Computed values

Sc4V23FeGe24(001) surface in C2 was studied in DFT (PBEsol), where its γ_surf equals 2.06 J/m^2.
The (10-14) surface of Sn4P3 in R-3m was studied in DFT (PBEsol), where its γ_surf equals 0.52 J/m^2.